1. pucherite (bismuth vanadate), N-for-O substitution, site 8d at 0.15 0.31 0.04, in the growth that favours it most: r2SCAN with HSE06 band edges E_f(q = +3, E_F = E_VBM) -1.40 eV, E_f(q = +2, E_F = E_VBM) -0.01 eV, E_f(q = 0, E_F = E_VBM) 3.53 eV, E_f(q = -1, E_F = E_VBM) 4.63 eV
2. Bi7Ta3O18 (#1), Sn-for-Bi substitution, site 1a at 0.9 0.7 0.41, in the growth that favours it most: r2SCAN with HSE06 band edges E_f(q = +1, E_F = E_VBM) 0.05 eV, E_f(q = 0, E_F = E_VBM) 2.03 eV, E_f(q = -1, E_F = E_VBM) 3.38 eV